formula; system; theory; remark; result
polar o-phase (Pca21) HfO2 (011) film with 8 layers of metal ions and vacuum on both sides; c as the polar axis, 1 surface oxygen exchanged one-for-one for NH on each side per 37 Å² cell; r²SCAN+rVV10; "not checked against measurements; it may have no barrier to the lower form; only metastable"; "cation layer 1 effective coordination number (layers numbered from the +P face) 5.3; cation layer 2 effective coordination number (layers numbered from the +P face) 6.6; cation layer 3 effective coordination number (layers numbered from the +P face) 6.4; cation layer 4 effective coordination number (layers numbered from the +P face) 6.2; cation layer 5 effective coordination number (layers numbered from the +P face) 6.6; cation layer 6 effective coordination number (layers numbered from the +P face) 6.8"
polar o-phase (Pca21) Hf0.5Zr0.5O2 (110) film with 8 layers of metal ions and vacuum on both sides; polarization along c, alternating Hf and Zr planes, 2 O per 37 Å² cell on each surface replaced by 2 F each; r²SCAN+rVV10; not checked against measurements; "effective coordination number in cation layer 1 from the surface, averaged over both faces 5.6; effective coordination number in cation layer 2 from the surface, averaged over both faces 6.5; effective coordination number in cation layer 3 from the surface, averaged over both faces 6.6; effective coordination number in cation layer 4 from the surface, averaged over both faces 6.7"